DFT results

r2SCAN+rVV10 run on tetragonal Ba2CuAu3Bi4 (P-4m2) finished: barium electric field gradient (V_zz) = 1.87 ×10²¹ V/m², EFG asymmetry parameter η at the Ba site = 0.23, Ba quadrupolar coupling constant C_Q (absolute value) = 10.7 MHz, highest-frequency Ba NQR line = 5.39 MHz, copper electric field gradient (V_zz) = -0.78 ×10²¹ V/m², EFG asymmetry parameter η at the Cu site = 0.00
r²SCAN run on orthorhombic MoCrB (Pnma) finished: molybdenum electric field gradient (V_zz) = 2.67 ×10²¹ V/m², EFG asymmetry parameter η at the Mo site = 0.46, Mo quadrupolar coupling constant C_Q (absolute value) = 1.42 MHz, highest-frequency Mo NQR line = 0.411 MHz, chromium electric field gradient (V_zz) = 2.07 ×10²¹ V/m², EFG asymmetry parameter η at the Cr site = 0.30